Calculated properties

1. reaction Rh(CH2CHCHCH2)(Cp)* + O* → Rh(CH2CHCCH2)(Cp)* + OH* on Rh(111) precovered with 10.2 O per nm², periodic surface cell of 1.57 square nanometres: harmonic transition-state theory on RPBE//rev-vdW-DF2 (remark: an adsorbate's ring lies on the surface, and has nearly left its metal; the barrier may be too high, as the path starts above the reactants' lowest state; may be too fast, as any rise to the separated fragments isn't counted) log₁₀(k<sub>1</sub>/s⁻¹), forward step, per site with θ = 1 for each adsorbed reactant, T = 200 °C 9.2, log₁₀(k<sub>1</sub>/s⁻¹), forward step, per site with θ = 1 for each adsorbed reactant, T = 300 °C 10.1, log₁₀(k<sub>1</sub>/s⁻¹), forward step, per site with θ = 1 for each adsorbed reactant, T = 400 °C 10.7
2. surface reaction SiBr<sub>3</sub>CH<sub>3</sub>(a) → SiBr<sub>2</sub>CH<sub>3</sub>(a) + Br(a) on the Si termination of HfSi(210) (unit cell axes b < c < a): harmonic transition-state theory on r²SCAN+rVV10//rev-vdW-DF2 (remark: the same calculation in rev-vdW-DF2 missed its lab check on barriers; the saddle is mainly another motion than the bond's breaking) 200 °C forward rate constant, log10(k/s⁻¹) 10.1, 300 °C forward rate constant, log10(k/s⁻¹) 10.5, 400 °C forward rate constant, log10(k/s⁻¹) 10.8, log10 k<sub>b</sub> (s⁻¹ per site, unit coverages) at 300 °C -7.9, log10 of the reactive uptake coefficient per gas-surface collision at T = 300 °C 0.0
3. decomposition of surface-bound MoOF<sub>4</sub> to surface-bound MoF<sub>4</sub> and O on Mo(110) with 14.3 coadsorbed Zn atoms per nm², periodic surface cell of 1.12 square nanometres: harmonic transition-state theory on rev-vdW-DF2 (remark: this method missed its lab check on clean surfaces' barriers; DFT didn't follow the whole path; may be too fast, as any rise to the separated fragments isn't counted) 200 °C forward rate constant, log10(k/s⁻¹) -5.6, 300 °C forward rate constant, log10(k/s⁻¹) -2.5, 400 °C forward rate constant, log10(k/s⁻¹) -0.3, log10 of the reactive uptake coefficient per gas-surface collision at T = 300 °C -8.4
4. dissociation of Ru(acac)3* into Ru(acac)2* and acac* on Ru(0001) with 15.7 preadsorbed Zn atoms per nm², 1.59 nm² cell, acac: acetylacetonate: harmonic transition-state theory on RPBE//rev-vdW-DF2 (remark: DFT didn't follow the whole path; may be too fast, as any rise to the separated fragments isn't counted; the reactant is unbound in this method, so this means little) 200 °C forward rate constant, log10(k/s⁻¹) -15.9, 300 °C forward rate constant, log10(k/s⁻¹) -11.1, 400 °C forward rate constant, log10(k/s⁻¹) -7.8
5. reaction Al(iPr-amd)Cl2* → AlCl2* + iPr-amd* on Al/Cu-terminated η2-CuAl(001) (axes b < c < a), iPr-amd: N,N'-diisopropylacetamidinate: harmonic transition-state theory on r²SCAN+rVV10//rev-vdW-DF2 (remark: the same calculation in rev-vdW-DF2 missed its lab check on barriers) 200 °C forward rate constant, log10(k/s⁻¹) 9.3, 300 °C forward rate constant, log10(k/s⁻¹) 9.8, 400 °C forward rate constant, log10(k/s⁻¹) 10.2, log10 k<sub>b</sub> (s⁻¹ per site, unit coverages) at 300 °C 9.4, log10 of the reactive uptake coefficient per gas-surface collision at T = 300 °C 0.0
6. reaction Al(C2H5)2(EtCp)* → Al(C2H5)2* + (EtCp)* on Al-terminated RuAl(100): harmonic transition-state theory on RPBE//rev-vdW-DF2 (remark: an adsorbate's ring lies on the surface, and has nearly left its metal; no saddle, and the path may rise further) 200 °C forward rate constant, log10(k/s⁻¹) 12.7, 300 °C forward rate constant, log10(k/s⁻¹) 12.7, 400 °C forward rate constant, log10(k/s⁻¹) 12.7
7. CH<sub>3</sub>NC(CH<sub>2</sub>)NCH<sub>3</sub>* → CH<sub>3</sub>NC(CH<sub>2</sub>)NCH<sub>2</sub>* + H* step on a θ-CuAl<sub>2</sub>(101) slab with mixed Al/Cu termination: harmonic transition-state theory on r²SCAN+rVV10//rev-vdW-DF2 (remark: the same calculation in rev-vdW-DF2 missed its lab check on barriers) 200 °C forward rate constant, log10(k/s⁻¹) 3.9, 300 °C forward rate constant, log10(k/s⁻¹) 5.5, 400 °C forward rate constant, log10(k/s⁻¹) 6.7, log10 k<sub>b</sub> (s⁻¹ per site, unit coverages) at 300 °C 3.6
8. dissociation of adsorbed CH<sub>2</sub>CHCH into adsorbed CH<sub>2</sub>CCH and H on Al(CH<sub>3</sub>)-precovered Al/Rh-terminated RhAl(110) (5.9 Al(CH<sub>3</sub>)/nm²), periodic surface cell of 1.01 square nanometres: harmonic transition-state theory on optB88-vdW//rev-vdW-DF2 (remark: the same calculation in rev-vdW-DF2 missed its lab check on clean surfaces' barriers; the layer rearranges into a higher form than its reference, and a lower one may exist; an adsorbed state may be short-lived; the barrier may be far too high, as the path may not begin at the reactant's lowest pose; only an estimate, as no saddle converged) 200 °C forward rate constant, log10(k/s⁻¹) 1.3, 300 °C forward rate constant, log10(k/s⁻¹) 3.3, 400 °C forward rate constant, log10(k/s⁻¹) 4.8